Computed values

A free-standing 1.12 nm thick (10-10) film of MoP [P-6m2] (8 atomic layers, unlike faces with the top one P-terminated, with 9.7 N atoms/nm² adsorbed in an ordered layer on the top face, 300 K, current along [1-210]) was studied in PBEsol on rescaled r2SCAN geometries (remark: not checked against measurements), where its ballistic conductance normalised to width equals 8.34 G₀/nm, its ballistic conductance per unit cross-sectional area equals 0.580 ×10¹⁵ S/m², its ratio of ballistic conductance per cross-sectional area to that of the bulk equals 0.924, its conductivity ratio σ/σ_bulk assuming equal, constant relaxation times equals 0.739 and its ballistic conductance normalized to the clean-film value in the same crystallographic direction equals 1.03.